Computed values

Within r2SCAN, tin-119 Mössbauer spectra of Y$_{2}$Pt$_{3}$AgSn$_{4}$ (P-4m2) is found to have a mean isomer shift against CaSnO3 or SnO2 of 1.52 mm/s. C$_{7}$H$_{3}$FIN (P-1) was studied in r2SCAN+rVV10, where its energy above hull equals 396 meV/atom, its cohesive energy equals 5.24 eV/atom, its density equals 2.24 g/cm³ and its formation energy with spin-orbit coupling equals 0.002 eV/atom. Within r2SCAN+U, Cs2UI6 (Fm-3m) is found to have a mean Bader basin volume (Cs) of 44.1 Å³, a mean Bader basin volume (U) of 21.6 Å³ and a mean Bader basin volume (I) of 54.4 Å³. Within r2SCAN, ZrTa$_{5}$Nb$_{6}$ (Immm) is found to have a states at the Fermi level of 1.44 per eV per atom. Within r2SCAN+U+rVV10, Cs$_{2}$TlCuBr$_{5}$ (Cmc2$_{1}$) is found to have a band centre from the valence band top (filled shells, Cu 3d) of -1.54 eV, an electrons per atom (filled shells, Br 4p) of 5.5 and a band centre from the valence band top (filled shells, Br 4p) of -2.06 eV. Within r2SCAN, ScRuZn$_{4}$ (F-43m) is found to have a bulk modulus of 137 GPa. CaAg$_{2}$ZnGa (Imm2) was studied in r2SCAN, where its mean Bader basin volume (Ca) equals 14.9 Å³, its mean Bader basin volume (Ag) equals 23.7 Å³, its mean Bader basin volume (Zn) equals 19.1 Å³ and its mean Bader basin volume (Ga) equals 20.5 Å³. ZrTeSe (C2/m) was studied in r2SCAN+rVV10, where its field gradient Vzz (Zr) equals -2.86 ×10²¹ V/m², its field gradient's asymmetry (Zr) equals 0.22, its quadrupole coupling size (Zr) equals 12.2 MHz, its highest NQR line (Zr) equals 3.62 MHz, its field gradient Vzz (Te) equals -4.52 ×10²¹ V/m² and its field gradient's asymmetry (Te) equals 0.83. Mg$_{2}$PdAu (P4/mmm) was studied in r2SCAN (remark: metallic, and in good metals electrons carry most of the heat), where its bulk over shear modulus equals 2.86, its longitudinal sound speed equals 4.04 km/s, its transverse sound speed equals 1.97 km/s, its mean sound speed equals 2.22 km/s, its Debye temperature equals 259 K and its minimum lattice thermal conductivity equals 0.68 W/(m K). Cr$_{5}$P$_{3}$ (I4/mcm) was studied in r2SCAN, where its states at the Fermi level per eV per atom of its element (Cr 3d) equals 0.96 and its states at the Fermi level per eV per atom of its element (P 3p) equals 0.15. Within r2SCAN+rVV10, Gd$_{2}$GeBr$_{2}$ (P-3m1) is found to have a volume of 29.5 Å³ per atom. Within r2SCAN, Ca$_{2}$AgGa$_{3}$ (Cm) is found to have a bulk modulus of 57 GPa. Ag5Cl12Pt (P-1, No. 2) was studied in r2SCAN+rVV10, where its hole mass (along [110]) equals 0.91 m_e, its hole mass (at 6° from [1−10]) equals 15 m_e and its hole mass (at 6° from the normal to the ab plane) equals 36 m_e. Cs8Au5H (I-4) was studied in r2SCAN, where its electrons per atom (filled shells, Cs 5p) equals 6.0, its band centre from the Fermi level (filled shells, Cs 5p) equals -10.85 eV, its electrons per atom (filled shells, Au 5d) equals 9.9, its band centre from the Fermi level (filled shells, Au 5d) equals -4.32 eV, its electrons per atom (filled shells, H 1s) equals 1.6 and its band centre from the Fermi level (filled shells, H 1s) equals -2.76 eV. SrLaIr2Ge4 (Amm2) was studied in r2SCAN, where its width of hyperbolic range equals 0.00 eV and its mean interband ε2 from 800 to 2500 nm equals 28. Ba$_{3}$Hf$_{2}$ZrO$_{9}$ (P-3m1) was studied in r2SCAN, where its electron effective mass equals 0.54 electron masses.